Calculated properties

We ran r²SCAN-D4//ωB97X-D3(BJ) on the gas-phase dissociative electron attachment e⁻ + CuBr → Cu + Br⁻ (remark: not checked against measurements) and found that its thermochemical onset at 0 K is 0.01 eV. We ran r²SCAN+rVV10//rev-vdW-DF2 on Ru(cyclo[C(CHCH3)CHCHCHCH]) adsorbed on Ru(0001) (remark: the same calculation in rev-vdW-DF2 missed its lab check) and found that its E_form (ref. Ru(s), CH4(g), H2(g)) is 7.00 eV. When the reaction O-[C3H7Cl2Si]* + HfCp(NMe2)3 → O-Hf(C5H5)(NMe2)2* + [C3H7Cl2Si]NMe2* (HfCp(NMe2)3 = (cyclopentadienyl)tris(dimethylamido)hafnium) at a full inhibitor layer of trichloro(propyl)silane (bound by Si(nPr)Cl3 + H* → SiC3H7Cl2* + HCl; 2.5 per nm²), less one molecule per cell, on amorphous HfO2 with 6.7 OH per nm² (1.19 nm² cell, gas at 10 Pa) is calculated with transition-state theory on rev-vdW-DF2//r²SCAN+rVV10 (remark: not checked against measurements; one patch of a glass that a learned potential made; other bonds change too; with estimated vibrations), the log10 of the net turnover frequency in s⁻¹ at 150 °C, neglecting competing reactions is -23.1, the log10 of the net turnover frequency in s⁻¹ at 250 °C, neglecting competing reactions is -20.1 and the log10 of the net turnover frequency in s⁻¹ at 350 °C, neglecting competing reactions is -18.0. When the uncharged aqueous species [HfBr(OH)3(H2O)2] (S = 0 state in a distorted octahedral environment) is calculated with ωB97M-V/SMD//B3LYP-D4 with no outer waters, the HOMO energy is -9.731 eV, the LUMO energy level (E_LUMO, potentially a diffuse state) is 0.518 eV, the ΔG_solv (implicit solvent) is -176.8 kJ/mol and the molecular dipole moment is 13.19 D. When the first transition state in the aqueous cleavage of the Si-O bond of SiF3-OSi(OH)3 (a cluster model of SiO2) by OH⁻ with N(CH3)4⁺ (3 further explicit waters, etchant at 1 mol/L, its parts already together, associative path; at this point: Si-O forms and H transfer) is calculated with B3LYP-D4/C-PCM, the interatomic distance r(Si-O) for the bond to the departing group is 1.595 angstrom, the magnitude of the imaginary wavenumber is 110 1/cm, the Si-O distance (forming bond) is 2.302 angstrom and the attack angle relative to the bond to the leaving group is 85 deg. When complex of one oxygen vacancy and 2 fluorine atoms near the a-HfO2/a-InGa3Zn2O8 interface (depth in a-HfO2 = 2.0 Å, relative to interface 1) is calculated with TASK (remark: one site in one model; a metastable level in HSE06; the glass itself may hold the carrier; the same calculation in HSE06 missed its lab check), the thermodynamic transition level ε(+1/0) relative to the valence band maximum of amorphous InGa3Zn2O8 is 0.43 eV. When the gas-phase dissociative ionization e⁻ + ZnEt(iBu) → Zn(iBu)⁺ + C2H5 + 2 e⁻ is calculated with PBE0-D3(BJ)//ωB97X-D3(BJ) (remark: not checked against measurements), the thermochemical onset at 0 K is 9.42 eV. When an m-Hf0.5Zr0.5O2 (001) slab in vacuum (P21/c, 6 cation layers) (Hf/Zr alternating plane by plane, εxx = εyy = -1.5%, unpassivated) is calculated with r²SCAN+rVV10 (remark: not checked against measurements), the in-plane normal stress of the equally strained bulk along the 5.03 Å lattice vector (positive in tension) is -6.42 GPa, the in-plane σ_bulk perpendicular to the 5.03 Å cell edge at the same strain (σ > 0 in tension) is -7.10 GPa, the absolute value of the bulk shear stress τxy at the film's strain (x along the 5.03 Å lattice vector, z along the film normal) is 0.00 GPa, the surface stress along the 5.03 Å cell edge (tensile positive) is 3.39 N/m, the τ⊥ (surface stress normal to the 5.03 Å cell edge, tension positive) is 5.99 N/m and the magnitude of the shear component of the surface stress along the 5.03 Å axis is 5.43 N/m. When the V-for-W substitution in freestanding monolayer 2H-WTe2 is calculated with r²SCAN+rVV10 + SOC (remark: a carrier spreads over the cell; such values missed their lab check), the (−1/0) defect level above the top of the valence band is 0.32 eV, the (−1/0) defect level below the bottom of the conduction band is 0.53 eV and the (0/-1) charge transition level relative to the vacuum level is -4.27 eV. When glide on (111) with slip vector 1/2[1-10] in cubic C (carbon) (space group Fd-3m) (shuffle set) is calculated with PBEsol on r²SCAN geometries (remark: not checked against measurements), the γ_usf, relaxed parallel as well as perpendicular to the slip plane is 8932 mJ/m². When loss of one H atom from adsorbed SiHI3 to the surface, forming SiI3* and H*, on Si-terminated NbSi2(10-12) is calculated with harmonic transition-state theory on optB88-vdW//rev-vdW-DF2 (remark: the same calculation in rev-vdW-DF2 missed its lab check on barriers; the path may rise further; only an estimate, as no saddle converged), the log10 of the reverse rate constant in s⁻¹ at 300 °C, per site at unit coverages is 6.7 and the common logarithm of the reaction probability per molecule striking the surface from the gas at 300 °C is 0.0. We ran ωB97X-D3(BJ) on gaseous Mg(CF3)Cl⁻ (doublet, anion of: chloro(trifluoromethyl)magnesium) and found that its distance between the magnesium and carbon atoms is 2.225 angstrom, its distance between the magnesium and chlorine atoms is 2.298 angstrom and its C–Mg–Cl angle is 114 deg. We ran r²SCAN+rVV10 on the reaction HfCp(NMe2)3 → C11H22HfN3* + H* (by C-H scission; HfCp(NMe2)3 = (cyclopentadienyl)tris(dimethylamido)hafnium) at a full inhibitor layer of methanesulfonic acid (bound by MeSO3H → CH3SO3* + ½ H2; 5.4 per nm²), less one molecule per cell, on clean copper (111) surface (1.48 nm² of surface per supercell) (remark: not checked against measurements; an unconfirmed saddle; the inhibitors move aside, over an unknown barrier; the reference layer relaxed to a lower form) and found that its ETS − E(separated reactants) is -0.20 eV, its activation energy from the adsorbed state is 0.66 eV and its ΔETS, inhibited minus uninhibited surface, each at its best site is 0.45 eV. We ran ωB97M-V//ωB97X-D3(BJ) on the gas-phase reaction MoO2Br2 + cyclo[NHSiH2NHSiH2] → MoO2(NHSiH2NHSiH2Br)Br (second reactant: a molecular model of a silazane ring of two Si; surface modeled: silicon nitride) and found that its κ_Eck at 100 °C for the highest-lying TS is 1, its κ_Eck at 200 °C for the highest-lying TS is 1, its κ_Eck at 300 °C for the highest-lying TS is 1 and its κ_Eck at 400 °C for the highest-lying TS is 1. When the reaction N-H* + Hf(NMe2)4 → N-Hf(NMe2)3* + HNMe2 (Hf(NMe2)4 = tetrakis(dimethylamido)hafnium) at a full inhibitor layer of hexafluoroacetylacetone (enol) (bound by Hhfac + NH2* → C5HO2F6* + NH3; 1.7 per nm²), less one molecule per cell, on a-Si3N4 surface bearing 4.3 NH2 groups and 4.3 NH groups per nm² (10 Pa gas pressure, 1.16 nm² cell) is calculated with transition-state theory on r²SCAN+rVV10 (remark: not checked against measurements; its edge-sharing tetrahedra may be unusually reactive; one patch of a glass that a learned potential made; the slab has a lower form; with estimated vibrations), the log10 of the net turnover frequency in s⁻¹ at 150 °C, neglecting competing reactions is 1.6, the log10 of the net turnover frequency in s⁻¹ at 250 °C, neglecting competing reactions is 0.4 and the log10 of the net turnover frequency in s⁻¹ at 350 °C, neglecting competing reactions is -0.4. We ran LAK + Boltzmann transport with a constant relaxation time on tetragonal Cr2B (dichromium boride) (space group I4/mcm) (r2SCAN-relaxed structure) (remark: the same calculation in r2SCAN missed its lab check on Hall coefficients for a constant mean free path; the lattice has imaginary phonons at 295 K in one or more functionals; a component's sign depends on the scattering that is assumed; so anisotropic that a polycrystal's value can lie far from the mean) and found that its ordinary RH at 295 K (H ∥ a, low-field limit, negative if electron-like) is -3.43 ×10⁻¹⁰ m³/C, its ordinary Hall resistivity per unit field ρH/B at 295 K for weak B along c (negative for electron-like conduction) is -3.07 ×10⁻¹⁰ m³/C and its ordinary ⟨RH⟩ (295 K, B → 0, orientation average) is -3.31 ×10⁻¹⁰ m³/C. When the nearest metal to an H on metal at an O vacancy holding one H (charge -1; with two electrons trapped on metals) in amorphous In-Ga-Zn oxide (In:Ga:Zn = 2:1:2) is calculated with r²SCAN ΔSCF (remark: not checked against measurements; a learned potential made the glass; most sites may ionize in a larger cell; some sites aren't minima in HSE06; some sites include a lasting rearrangement of the glass; most sites are probably less stable than at charge +1), the site-to-site variation (1σ) in the In 3d core-level shift across the 5 sites where the atom in question is In is 0.17 eV. When the acid ionization [Cu(CH2N5)(H2O)](aq) ⇌ H⁺(aq) + [Cu(CH2N5)(OH)]⁻(aq) (ligand, in any protonation state: 5-aminotetrazolate) is calculated with ωB97M-V/SMD//B3LYP-D4 with no outer waters and a literature proton hydration energy (remark: this method missed its lab check; the method's mean absolute error on like measurements is 4.1 log units), the ionisation constant pKa at 25 °C is 7.0 and the standard reaction free energy ΔG° at 25 °C is 40.2 kJ/mol. When a substitutional iridium dopant in diamond-cubic germanium is calculated with r2SCAN, the nearest-neighbour distance dNN of Ir (neighbour: Ge), charge +1 is 2.40 angstrom, the magnitude of the Ir displacement from its lattice site for defect charge +1 is 0.07 angstrom, the nearest-neighbour distance dNN of Ir (neighbour: Ge), charge -1 is 2.34 angstrom and the magnitude of the Ir displacement from its lattice site for defect charge -1 is 0.21 angstrom. We ran scalar-relativistic r²SCAN on the argon–selenium neutral-atom pair in isolation (putative electronic ground state) and found that its energy gap between the two lowest electronic configurations found at 3.25 Å is 0.13 eV. We ran scalar-relativistic ωB97M-V on the boron–germanium neutral-atom pair in isolation (lowest state found, impact parameter b = 0, vs. Ecm) (remark: not checked against measurements) and found that its closest-approach distance at 1 eV is 1.479 angstrom, its closest-approach distance at 3 eV is 1.392 angstrom, its closest-approach distance at 10 eV is 1.223 angstrom, its closest-approach distance at 30 eV is 0.993 angstrom, its closest-approach distance at 100 eV is 0.727 angstrom and its closest-approach distance at 300 eV is 0.527 angstrom. We ran r²SCAN + Landauer transport on the Σ9 (771)/(-5-57) asymmetrical [1-10] tilt grain boundary in fcc gold (remark: this method missed its lab check; a lower structure may exist; may depend on the cell's size) and found that its area-normalized resistance is 0.344 fΩ m², its average reflection probability R for electrons incident from the (771) grain is 25.3 %, its average reflection probability R for electrons incident from the (-5-57) grain is 20.9 % and its areal Landauer conductance is 0.6728 ×10¹⁵ S/m². When Mg substituting for Al at the Σ5 (310)[001] symmetric tilt grain boundary in CsCl-type NiAl (1.29 solute atoms per nm²) is calculated with PBEsol + Landauer transport (remark: the same calculation in r2SCAN missed its lab check on pure metals' clean boundaries; may not be converged), the additional specific resistance due to the solute is -0.004 fΩ m², the area-normalized resistance is 0.552 fΩ m², the average probability of electron reflection is 35.7 % and the areal Landauer conductance is 0.6471 ×10¹⁵ S/m². When the reaction GaCl3 → GaCl2* + Cl* at a full inhibitor layer of aniline (bound by aniline → C6H6N* + ½ H2; 2.6 per nm²), less one molecule per cell, on clean molybdenum (110) surface (1.54 nm² of surface per supercell) is calculated with optB88-vdW//r²SCAN+rVV10 (remark: not checked against measurements; other bonds change too), the E(adsorbed products) − E(separated reactants) is -3.89 eV.